First-principles data

r²SCAN+rVV10 run on bare Ru(0001) surface, (cyclopentadienyl)tris(dimethylamido)hafnium adsorbed on a full inhibitor layer of benzaldehyde (bound by benzaldehyde → C7H5O* + ½ H2; 2.5 per nm²), less one molecule per cell,, 1.57 nm² surface unit cell (remark: not checked against measurements) finished: molecular adsorption energy (negative if bound) = -1.20 eV
PBEsol on r²SCAN geometries run on Os (osmium) [P6_3/mmc], (0001) intrinsic stacking fault with ...ABABCBCB... stacking, 2% biaxial compressive strain in the plane (remark: not checked against measurements) finished: fault energy = 367 mJ/m²
r²SCAN-D4//PBE0-D3(BJ) run on gas-phase reaction VO(OtBu)3 → VO(OH)(OtBu)2 + Me2C=CH2 (remark: not checked against measurements) finished: reaction enthalpy at 298 K = 80.9 kJ/mol
CCSD(T)//ωB97X-D3(BJ) run on gas-phase dissociative ionization e⁻ + As(vinyl) → As⁺ + C2H3 + 2 e⁻ (remark: not checked against measurements; an atom's spin-orbit lowering may be too small) finished: thermochemical threshold energy at 0 K = 12.53 eV
DFT-HSE06 run on wurtzite AlN co-doped with Mg (37.5% of cation sites) and Mo (12.5% of cation sites), fully relaxed, single Al24Mg18Mo6N48 SQS, single domain (remark: not checked against measurements; an electronic state is unsure) finished: elastic constant C11 = 264 GPa, elastic constant C12 = 117 GPa, elastic constant C13 = 94 GPa, elastic constant C33 = 155 GPa, elastic constant C44 = 82 GPa
r²SCAN on HSE06 geometries run on wurtzite ZnO [P63mc], N on O's site next to interstitial Zn, charge +2, spin 1/2, about C1 symmetry, nucleus: Zn with 3 O at 1.95 to 1.97 Å and 1 N at 2.09 Å, 2.09 Å from the atom with the most spin finished: quadrupole coupling eQVzz/h of ⁶⁷Zn = 15.9 MHz, net spin on the atom (in its Voronoi cell) = 0.042 electrons
transition-state theory on ωB97M-V//r²SCAN+rVV10 run on a-SiO2 with an OH site density of 4.1 sites/nm², reaction O-[C3H9Si]* + Ta(NMe2)5 → O-Ta(NMe2)4* + [C3H9Si]NMe2 (Ta(NMe2)5 = pentakis(dimethylamido)tantalum) at a full inhibitor layer of (dimethylamino)trimethylsilane (bound by SiMe3(NMe2) + H* → SiC3H9* + C2H7N; 2.8 per nm²), 1.45 nm² supercell, gas pressure 10 Pa (remark: not checked against measurements; from a constrained structure, not a true saddle; one patch of a glass that a learned potential made; the final products' energy is unknown; the slab has a lower form; with estimated vibrations) finished: log10 of the net rate per site in s⁻¹, ignoring competing reactions (150 °C) = -35.4, log10 of the net rate per site in s⁻¹, ignoring competing reactions (250 °C) = -29.2, log10 of the net rate per site in s⁻¹, ignoring competing reactions (350 °C) = -25.0
DFT-r2SCAN run on amorphous gallium zinc oxide with an atomic Ga:Zn ratio of 1:5, O atom (bonded to 4 Zn; 3.02 Å from the defect) at interstitial H (charge -1; as a hydroxyl; nearest metals Zn at 2.4 Å, Zn at 2.4 Å, Zn at 2.6 Å, Zn at 2.6 Å and Zn at 2.7 Å) (remark: not checked against measurements; a learned potential made the glass; metals trap two of the electrons, and in HSE06 such forms are almost never as stable as charge +1; includes a lasting rearrangement of the glass; without the cell's charged background, about 0.2 eV higher per unit of positive charge; with the core hole its sign may differ) finished: initial-state O 1s binding-energy shift (relative to its element's mean in the defect-free film) = -0.28 eV, initial-state O 1s binding-energy shift (relative to the same atom without the defect) = -0.15 eV
B3LYP-D4/C-PCM with no outer waters run on [Zn(P2O7)(H2O)4]²⁻ anion in water, octahedral, singlet, ligand bound by 2 phosphoryl O; ligand, in any protonation state: pyrophosphate finished: O-H bond length of the most positive H = 0.971 Å, zero-point energy = 336.9 kJ/mol, coordination number of Zn = 6
HSE06 on r²SCAN geometries run on non-crystalline In–Ga–Zn oxide with [In]:[Ga]:[Zn] = 1:2:1, Ga atom (bonded to 5 O; to 4 O without the defect; 3.26 Å from the defect) at an O vacancy (charge +2; the missing O was bonded to 3 Ga; nearest metals Ga at 2.5 Å, Ga at 2.7 Å, Ga at 3.3 Å, Zn at 3.3 Å and Zn at 3.4 Å) (remark: such values missed their lab check; a learned potential made the glass; includes a lasting rearrangement of the glass) finished: quadrupole coupling C_Q of ⁷¹Ga = 23.6 MHz
binary-encounter-Bethe (BEB) theory on Hartree-Fock orbitals with an ωB97M-V threshold run on gaseous CCl3O, name: trichloromethoxy radical (remark: not checked against measurements) finished: electron-impact ionization rate coefficient (Maxwellian electrons, kT = 2 eV) = 1.2e-16 m³/s, electron-impact ionization rate coefficient (Maxwellian electrons, kT = 3 eV) = 1.4e-15 m³/s, electron-impact ionization rate coefficient (Maxwellian electrons, kT = 5 eV) = 1.1e-14 m³/s, electron-impact ionization rate coefficient (Maxwellian electrons, kT = 10 eV) = 6.9e-14 m³/s
r²SCAN-D4//ωB97X-D3(BJ) run on gas-phase reaction Hf(CH3)2Cp2 + HOSiH2OSiH2OH → Hf(OSiH2OSiH2OH)(CH3)Cp2 + CH4, path: proton relay through the neighboring OH; second reactant: a molecular model of a pair of neighbouring silanols; surface modeled: silica (remark: not checked against measurements; the direct proton transfer may be lower) finished: activation enthalpy at 298 K (from separated reactants, singlet path) = -0.6 kJ/mol
PBEsol ΔSCF on HSE06 geometries run on cation-terminated In0.5Ga0.5As(001) capped with Al2O3, O atom (bonded to 2 Al at 1.75 Å and 1 In at 2.15 Å; 1.3 Å into the amorphous Al2O3 from the interface) in a stack (remark: atoms' shifts narrowly missed their lab check; one small model of the interface; the alloy is an ordered stand-in) finished: core-level O 1s binding-energy shift (relative to the mean line inside the amorphous Al2O3) = -0.61 eV, initial-state part of the O 1s shift (relative to the mean line inside the amorphous Al2O3) = 0.08 eV, final-state (screening) part of the O 1s shift (relative to the mean line inside the amorphous Al2O3) = -0.69 eV
ωB97M-V//ωB97X-D3(BJ) run on gas-phase dissociation Mo(C4H6)(CO) → Mo(CO) + 1,3-C4H6, ligand: butadiene (remark: not checked against measurements) finished: bond dissociation energy at 0 K = 2.84 eV
B2GP-PLYP-D3(BJ)//ωB97X-D3(BJ) run on reaction YOF(g) + e⁻ → YF⁺(g) + O(g) + 2e⁻ (remark: not checked against measurements) finished: thermochemical threshold energy at 0 K = 12.72 eV
rev-vdW-DF2//r²SCAN+rVV10 run on Si(111):Cl, reaction GeH4(g) + Cl* → H* + GeH3Cl(g) (exchange with a surface group; the two bonds swap partners) at a surface Si atom, surface cell area 1.15 nm² (remark: not checked against measurements) finished: activation barrier (from the adsorbed state) = 2.05 eV, transition-state energy (relative to the separated reactants) = 1.91 eV, reverse barrier (from the adsorbed products) = 1.95 eV, overall barrier (largest rise from any state to a later one, desorption included) = 2.05 eV
LAK on r²SCAN geometries run on amorphous In-Zn oxide (In:Zn = 1:5), In atom (bonded to 5 O; 3.64 Å from the defect) at an O vacancy holding one H (charge +1; as H on metal; the missing O was bonded to 4 Zn; nearest metals Zn at 1.9 Å, Zn at 2.0 Å, Zn at 2.0 Å, Zn at 2.8 Å and Zn at 3.1 Å) (remark: such values missed their lab check, which had only other elements; a learned potential made the glass) finished: quadrupole coupling C_Q of ¹¹⁵In = -185 MHz
r²SCAN+rVV10 run on a free-standing (111) film of 2 cation layers cut from monoclinic (P21/c) Hf0.5Zr0.5O2, Hf and Zr in alternate planes, with 4 × (O replaced by 2 F) on each face per 49 Å² cell (remark: the same calculation in HSE06 missed its lab check; it may have no barrier to the lower form; only metastable; the k-mesh can miss a band edge) finished: ionisation energy (from the bulk band edge, face with the higher vacuum level) = 10.10 eV, ionisation energy (from the bulk band edge, face with the lower vacuum level) = 10.07 eV
rev-vdW-DF2 run on transition state of hydrogen in-diffusion at the Al–Ir-terminated IrAl(110) surface, 2.0 H/nm², most stable subsurface site at depth ≤ 2.15 Å ↔ most stable site at depth 2.15–4.3 Å finished: largest displacement of a host atom = 0.19 Å, strain energy of the host lattice = 0.39 eV
DD-RSH-CAM run on InAl7N8 [Cm], erbium at the indium position, ordered alloy finished: emission width at 300 K (electron capture at charge +1) = 0.60 eV
DFT-r2SCAN run on Co at the Σ9 (114)[1-10] symmetric tilt grain boundary in bcc W, one solute atom per 0.85 nm² (remark: this method missed its lab check) finished: segregation energy from a substitutional site in bulk W (negative if bound) (most stable site) = -1.30 eV
r²SCAN with semicore states run on non-crystalline In–Ga–Zn oxide with [In]:[Ga]:[Zn] = 5:1:3, Zn atom (bonded to 4 O at 1.91 to 2.04 Å), no defects, quench #4 (remark: such values missed their lab check; a learned potential made the glass) finished: quadrupole coupling C_Q of ⁶⁷Zn = -20.2 MHz
r²SCAN+rVV10 run on adsorbed WF6 on hydroxylated alpha-Al2O3(0001), 15.3 bridging OH/nm², associative (non-dissociative) adsorption at 0.73 nm⁻² (remark: a bond of the surface opens) finished: net Bader charge on the adsorbate = -0.35 e, vacuum level shift on adsorption = 1.39 eV
CCSD(T)//ωB97X-D3(BJ) run on gas-phase electron-impact dissociative ionization SbCl2(SH) + e⁻ → SH⁺ + SbCl2 + 2e⁻ (remark: not checked against measurements) finished: thermochemical threshold energy at 0 K = 12.91 eV